Calculated properties

At the r2SCAN with spin-orbit coupling, ΔSCF level, Br₆LuNa₃ (C2) (ion: Bi3+) shows a Stokes shift ΔS for Bi³⁺ ions of 0.29 eV.